Computed values

* Nb2Mo4RuPt (space group Pmmm): PBEsol lowest optical phonon at the zone centre (negative if imaginary) 76.11 cm⁻¹
* Ba2MgTe2I2 (space group I4/mmm, tetragonal): r2SCAN electron effective mass 0.37 m_e
* CsAcF4 (space group P4/mmm), +2% uniaxial strain along [001]: SevenNet-l3i5 (machine-learned potential) energy relative to the unstrained cell 1.554 meV/atom, uniaxial stress, positive in tension 1.149 GPa
* ordered CaLaAgSe0.5S2.5 (space group Cm, monoclinic): PBEsol (remark: doubtful) mean electronic relative permittivity 7.489, long-wavelength refractive index (mean over directions) 2.736
* W3Ta (space group R-3m, rhombohedral): r2SCAN volume 16.3 Å³/atom
* ordered TlI0.5Cl0.5 (space group Amm2, orthorhombic), -0.5% (001) biaxial strain: rVV10 (remark: without LO-TO splitting) highest zone-center phonon 106 cm-1
* Ag2HgGeTe4 (space group I-4), +1.5% biaxial strain in the (001) plane, other dimensions held: SG4 lowest optical phonon at the zone centre (negative if imaginary) 23.49 cm⁻¹
* Ti3Sn (space group Pmmn, orthorhombic), at the lattice parameters of Ti3Al: r2SCAN resistivity at 300 K 95.1 μΩ cm